Simulation summary

## polar orthorhombic (Pca21) HfO2 with Mg on 3.12% of the cation sites and Nb on 6.25% of the cation sites, stress-free, one quasi-random Hf29Nb2MgO64 cell
PBEsol results
remark: not checked against measurements
cell parameter a: 5.222 angstrom
lattice constant b: 5.004 angstrom
c: 5.033 angstrom

## HBr-covered rutile TiO2(110) (3.5 HBr/nm², initially bare), removal of one surface atom as H2O(g), 1.15 nm² cell
r²SCAN+rVV10 results
remark: not checked against measurements; a rebuilt layer, which a real surface needn't reach; an upper bound; sensitive to the slab's thickness
lowest removal energy found among the sites, with any ligands supplied by the surface: 1.49 eV

## α-cristobalite SiO2(101) with 4.9 single silanols per nm², reaction O-AlMeCl* + H2O → O-AlMe(OH)* + HCl (co-reactant's ligand exchange; following O-H* + AlMe2Cl → O-AlMeCl* + CH4; the grafted Al is bonded to one O and one OH of the surface), 1.63 nm² cell
HSE06-D3(BJ)//r²SCAN+rVV10 results
remark: not checked against measurements; includes a rearrangement of the surface
energy of adsorption of the unreacted species (exothermic taken as negative): -1.11 eV

## HI adsorbed on Mo(110) already carrying 12.5 CO adsorbates per square nanometre, 1.12 nm² cell
rev-vdW-DF2 results
remark: this method missed its lab check on clean surfaces; an adsorbed state may be short-lived; it binds differently on the clean surface
change in E_ads with respect to the pristine surface (positive = less strongly bound): 0.77 eV